DFT results

1. Ru5Hf2MgB2 [P4/mbm]: DFT (r2SCAN) interband ε2 (3 eV) 20, interband ε2 (5 eV) 11
2. YRh2Sn [P63/mmc]: DFT (r2SCAN) interband ε2 (3 eV) 8.7, interband ε2 (5 eV) 8.8
3. Sc4Rh12P [Im-3m]: DFT (r2SCAN) interband ε2 (0.5 eV) 87, interband ε2 (0.75 eV) 62, interband ε2 (1 eV) 57, interband ε2 (1.25 eV) 37, interband ε2 (1.5 eV) 28, interband ε2 (2 eV) 20
4. FePd2Au2 [I4/mmm]: DFT (r2SCAN) interband ε2 (3 eV) 11, interband ε2 (5 eV) 5.0
5. GaAu3Ag12 [P4/mmm]: DFT (r2SCAN) interband ε2 (3 eV) 2.3, interband ε2 (5 eV) 4.3
6. ordered In4.5Ga0.5Bi [P4/mmm]: DFT (r2SCAN) interband ε2 (0.5 eV) 208, interband ε2 (0.75 eV) 121, interband ε2 (1 eV) 71, interband ε2 (1.25 eV) 47, interband ε2 (1.5 eV) 32, interband ε2 (2 eV) 20
7. Zn2CuRhCa4 [P-6m2]: r2SCAN+rVV10 interband ε2 (3 eV) 4.5, interband ε2 (5 eV) 2.6
8. TiPt5Ga [P4/mmm]: DFT (r2SCAN) interband ε2 (0.5 eV) 7.4, interband ε2 (0.75 eV) 8.6, interband ε2 (1 eV) 17, interband ε2 (1.25 eV) 28, interband ε2 (1.5 eV) 31, interband ε2 (2 eV) 39
9. Sn3AgPd12 [P4/mmm]: DFT (r2SCAN) interband ε2 (3 eV) 11, interband ε2 (5 eV) 5.6
10. Al2Cu2PtPdTi2 [P-4m2]: DFT (r2SCAN) interband ε2 (3 eV) 11, interband ε2 (5 eV) 12
11. hexagonal Y3Ge5 [P-62c]: DFT (r2SCAN) interband ε2 (3 eV) 18, interband ε2 (5 eV) 8.6
12. In3AgPd2Y2La [Amm2]: DFT (r2SCAN) interband ε2 (0.5 eV) 39, interband ε2 (0.75 eV) 23, interband ε2 (1 eV) 29, interband ε2 (1.25 eV) 37, interband ε2 (1.5 eV) 28, interband ε2 (2 eV) 20
13. HfNb3C2As2 [P3m1]: DFT (r2SCAN) interband ε2 (3 eV) 14, interband ε2 (5 eV) 11
14. Sn2ZnPdBa [P4/nmm]: DFT (r2SCAN) interband ε2 (0.5 eV) 54, interband ε2 (0.75 eV) 37, interband ε2 (1 eV) 29, interband ε2 (1.25 eV) 19, interband ε2 (1.5 eV) 15, interband ε2 (2 eV) 10
15. Sc2Ir5InSi2 [P4/mbm]: DFT (r2SCAN) interband ε2 (0.5 eV) 60, interband ε2 (0.75 eV) 42, interband ε2 (1 eV) 27, interband ε2 (1.25 eV) 20, interband ε2 (1.5 eV) 16, interband ε2 (2 eV) 13
16. Au6GaGe [P-1]: DFT (r2SCAN) interband ε2 (0.5 eV) 71, interband ε2 (0.75 eV) 59, interband ε2 (1 eV) 38, interband ε2 (1.25 eV) 31, interband ε2 (1.5 eV) 33, interband ε2 (2 eV) 22
17. Nb2W6Mo3 [C2/m]: DFT (r2SCAN) interband ε2 (0.5 eV) 75, interband ε2 (0.75 eV) 43, interband ε2 (1 eV) 40, interband ε2 (1.25 eV) 34, interband ε2 (1.5 eV) 31, interband ε2 (2 eV) 27
18. Ni2NbB2 [I4/mmm]: DFT (r2SCAN) interband ε2 (3 eV) 12, interband ε2 (5 eV) 9.6
19. AgPt [Pmmn]: DFT (r2SCAN) interband ε2 (3 eV) 9.7, interband ε2 (5 eV) 5.4
20. A15 GaMo3: DFT (r2SCAN) interband ε2 (0.5 eV) 51, interband ε2 (0.75 eV) 66, interband ε2 (1 eV) 49, interband ε2 (1.25 eV) 44, interband ε2 (1.5 eV) 42, interband ε2 (2 eV) 32
21. Ta3CS3 [P2_1/m]: DFT (r2SCAN) interband ε2 (0.5 eV) 15, interband ε2 (0.75 eV) 12, interband ε2 (1 eV) 13, interband ε2 (1.25 eV) 16, interband ε2 (1.5 eV) 13, interband ε2 (2 eV) 19
22. HfZrZn2 [Fm-3m]: DFT (r2SCAN) interband ε2 (0.5 eV) 47, interband ε2 (0.75 eV) 41, interband ε2 (1 eV) 29, interband ε2 (1.25 eV) 24, interband ε2 (1.5 eV) 26, interband ε2 (2 eV) 28
23. HfRh4 [I4/m]: DFT (r2SCAN) interband ε2 (3 eV) 18, interband ε2 (5 eV) 8.9
24. GaNi4Zr2Sb [P-3m1]: DFT (r2SCAN) interband ε2 (3 eV) 17, interband ε2 (5 eV) 12
25. CuAuGa2Se4 [I-42m]: DFT (r2SCAN) interband ε2 (0.5 eV) 3.1, interband ε2 (0.75 eV) 2.9, interband ε2 (1 eV) 3.1, interband ε2 (1.25 eV) 3.9, interband ε2 (1.5 eV) 5.2, interband ε2 (2 eV) 5.0
26. Pt2IrMo [Pmm2]: DFT (r2SCAN) interband ε2 (0.5 eV) 68, interband ε2 (0.75 eV) 69, interband ε2 (1 eV) 58, interband ε2 (1.25 eV) 44, interband ε2 (1.5 eV) 46, interband ε2 (2 eV) 46
27. YRh2B [Cmcm]: DFT (r2SCAN) interband ε2 (3 eV) 15, interband ε2 (5 eV) 7.9
28. Ta3HfN6 [P2_1/m]: DFT (r2SCAN) interband ε2 (0.5 eV) 20, interband ε2 (0.75 eV) 13, interband ε2 (1 eV) 7.9, interband ε2 (1.25 eV) 7.6, interband ε2 (1.5 eV) 5.5, interband ε2 (2 eV) 3.6
29. Au6YCa5 [Immm]: DFT (r2SCAN) interband ε2 (0.5 eV) 54, interband ε2 (0.75 eV) 15, interband ε2 (1 eV) 7.3, interband ε2 (1.25 eV) 5.0, interband ε2 (1.5 eV) 4.1, interband ε2 (2 eV) 3.1
30. Y5ON4 [Immm]: DFT (r2SCAN) interband ε2 (0.5 eV) 16, interband ε2 (0.75 eV) 3.5, interband ε2 (1 eV) 1.4, interband ε2 (1.25 eV) 0.68, interband ε2 (1.5 eV) 0.38, interband ε2 (2 eV) 0.17
31. GaCu3La3 [Cmcm]: DFT (r2SCAN) interband ε2 (0.5 eV) 85, interband ε2 (0.75 eV) 69, interband ε2 (1 eV) 51, interband ε2 (1.25 eV) 40, interband ε2 (1.5 eV) 30, interband ε2 (2 eV) 19
32. Zr3Te4 [C2/m]: r2SCAN+rVV10 interband ε2 (3 eV) 11, interband ε2 (5 eV) 10